Calculated properties

At the rVV10 level, β-MgCl2 [P-3m1] (+1.5% biaxial strain in the (0001) plane) shows a hole mass (harmonic mean over directions) of 1.133 m_e, an energy relative to the unstrained cell of 2.605 meV/atom and a mean in-plane stress, positive in tension of 1.218 GPa.
At the optB88-vdW level, tetragonal SiS2 [I-42d] shows an energy relative to the Ibam structure of -8.26 meV/atom.
According to PBE, tetragonal BaTiO3 [P4mm] (+1.6% uniaxial strain along [001]) has a mean transverse strain of -0.332 %.
According to PBE, HfTi4N5 [Immm] (at 4 GPa) has a lattice constant a of 3.038 Å, a lattice constant b of 4.301 Å, a lattice constant c of 15.20 Å, a density of 7.357 g/cm³ and a mean distance to the nearest neighbour of 2.122 Å.
According to rSCAN, rhombohedral manganese sulfide Mn2S3 [R-3c] (remark: not the ground state; doubtful) has a density of states within about 0.2 eV of the Fermi level of 0.350 states/eV per atom and a spin polarisation near the Fermi level of 100 %.
At the Tersoff (force field) level, SiGe [P-3m1] (+2.4% biaxial strain in the (11-20) plane, other dimensions held) shows a lowest optical phonon at the zone centre (negative if imaginary) of 142.4 cm⁻¹.
At the HSE06@PBE level, orthorhombic sodium lutetium hafnium oxide NaLuHf2O6 [Pmm2] shows a theoretical smallest direct gap of 5.178 eV.
At the GW (G₀W₀@PBE) level, hexagonal HCdOCl [P6_3mc] shows a theoretical smallest direct gap of 4.257 eV.
According to LDA, triclinic CuH4NiO4 [P-1] has a largest spin moment on one atom of 1.542 μB.
According to PBEsol, orthorhombic vanadium tantalum niobium oxide VTa2NbO8 [Cmm2] (-1% biaxial strain in the (001) plane) has a density of states within about 0.4 eV of the Fermi level of 0.419 states/eV per atom, a spin polarisation near the Fermi level of 29.44 %, a largest spin moment on one atom of 1.992 μB, an energy relative to the unstrained cell of 2.593 meV/atom and a mean in-plane stress, positive in tension of -3.519 GPa.
At the PBEsol level, rhombohedral indium gallium aluminum phosphide InGaAl2P4 [R3m] (+1.5% uniaxial strain along [0001]) shows a mean transverse strain of -0.322 %.
At the HSEsol level, rhombohedral Zn2SeTe [R3m] shows a theoretical band gap of 1.31 eV. Measurements on ZnSe0.5Te0.5 (alloy, F-43m) find a band gap of 2.12 eV.
According to SevenNet-l3i5 (machine-learned potential), trigonal HfSi7C8 [P3m1] has an elastic constant C44 of 45.38 GPa, a Poisson's ratio (Hill average) of 0.309, a longitudinal speed of sound in a polycrystal of 8.335 km/s, a transverse speed of sound in a polycrystal of 4.383 km/s and an elastic Debye temperature of 652.9 K.
According to MACE-MPA-0 (machine-learned potential), orthorhombic niobium osmium oxide NbOsO4 [Cmmm] has a formation energy of -1.79 eV per atom.
At the PBE+D3(BJ) level, hexagonal ReSSe [P6_3mc] (on the lattice of WSSe) shows a density of states within about 0.2 eV of the Fermi level of 0.897 states/eV per atom.
At the PBE level, ZrTi2VO8 [Cmm2] shows a formation energy of -2.92 eV per atom.